Simulation summary

Crystal  Method  Remark  Rate per path of descending the step by a hop (25 °C) [s⁻¹]  Rate per path of descending the step by a hop (100 °C) [s⁻¹]  Rate per path of descending the step by a hop (250 °C) [s⁻¹]  Rate per path of descending the step by a hop (400 °C) [s⁻¹]
a single Ru adatom at an A step (with a square microfacet), with Al in every third site of its edge, of Ru(0001)  transition-state theory on r2SCAN+rVV10 with PBEsol's prefactor  this method missed its lab check on barriers; the slab's magnetism may be an artefact; the added element's arrangement is assumed  7.7e-05  0.16  970  120000